Simulation summary

Formula	Space group	System	Functional	Remark	κ_lat(200 K) [W/mK]	κ_lat(400 K) [W/mK]	κ_lat(600 K) [W/mK]
4H-SiC	P63mc	interstitial Al, 4H polytype, charge +3, no free-carrier scattering, 1e20 defects/cm³, averaged over directions	PBEsol (partly with r2SCAN force constants) + T-matrix and Boltzmann transport	the same calculation in r2SCAN missed its lab check on dopants that give free carriers; the defect's scattering is probably a little low	468	174	111